Within PBEsol on HSE06 geometries, a Si dangling bond (backed by three Si, a centre of the Pb family) (charge 0; spin moment 1 μB; 1.3 Å into the Si from the interface; nearest its centre are Si at 0.0 Å, Si at 2.3 Å and Si at 2.3 Å) in a stack of model 2 of the SiO₂/Si(001) interface (remark: atoms' shifts narrowly missed their lab check; one small model of the interface) is found to have a defect-induced initial-state Si 2p CLS of a single atom at 3.6 Å from the centre of the defect of 0.01 eV, a change in O 1s binding energy on introducing the defect (initial-state model, 2-atom average at 3.8 Å from the defect centre) of -0.01 eV, a defect-induced initial-state Si 2p CLS of a single atom at 3.8 Å from the centre of the defect of 0.00 eV, a defect-induced initial-state Si 2p CLS of a single atom at 3.9 Å from the centre of the defect of 0.01 eV and a change in Si 2p binding energy on introducing the defect (initial-state model, 3-atom average at 4.0 Å from the defect centre) of 0.00 eV.